binary-encounter-Bethe (BEB) theory on Hartree-Fock orbitals with an ωB97M-V threshold run on gaseous SiMe2(iPr), name: isopropyldimethylsilicon (remark: not checked against measurements) finished: total cross section for ionization by electron impact at 8 eV = 0.230 Å², total cross section for ionization by electron impact at 10 eV = 0.657 Å², total cross section for ionization by electron impact at 12 eV = 1.17 Å², total cross section for ionization by electron impact at 15 eV = 2.57 Å², total cross section for ionization by electron impact at 20 eV = 6.60 Å², total cross section for ionization by electron impact at 30 eV = 12.3 Å²
binary-encounter-Bethe (BEB) theory on Hartree-Fock orbitals with an ωB97M-V threshold run on gaseous BH2(NMe3), name: dihydrido(trimethylamine)boron (remark: not checked against measurements) finished: total cross section for ionization by electron impact at 8 eV = 0.832 Å², total cross section for ionization by electron impact at 10 eV = 1.39 Å², total cross section for ionization by electron impact at 12 eV = 1.86 Å², total cross section for ionization by electron impact at 15 eV = 2.84 Å², total cross section for ionization by electron impact at 20 eV = 5.45 Å², total cross section for ionization by electron impact at 30 eV = 9.60 Å²
binary-encounter-Bethe (BEB) theory on Hartree-Fock orbitals with an ωB97M-V threshold run on gaseous Rh(EtCp)(C2H4)2, name: (ethylcyclopentadienyl)bis(ethylene)rhodium (remark: not checked against measurements; Hartree-Fock's electronic state may differ from DFT's) finished: total cross section for ionization by electron impact at 8 eV = 0.204 Å², total cross section for ionization by electron impact at 10 eV = 0.912 Å², total cross section for ionization by electron impact at 12 eV = 2.25 Å², total cross section for ionization by electron impact at 15 eV = 5.20 Å², total cross section for ionization by electron impact at 20 eV = 11.7 Å², total cross section for ionization by electron impact at 30 eV = 21.6 Å²
binary-encounter-Bethe (BEB) theory on Hartree-Fock orbitals with an ωB97M-V threshold run on gaseous Ta(NtBu)(NMe2)3, name: (tert-butylimido)tris(dimethylamido)tantalum (remark: not checked against measurements; Hartree-Fock's electronic state may differ from DFT's) finished: total cross section for ionization by electron impact at 8 eV = 0.125 Å², total cross section for ionization by electron impact at 10 eV = 0.772 Å², total cross section for ionization by electron impact at 12 eV = 2.20 Å², total cross section for ionization by electron impact at 15 eV = 5.39 Å², total cross section for ionization by electron impact at 20 eV = 13.8 Å², total cross section for ionization by electron impact at 30 eV = 26.6 Å²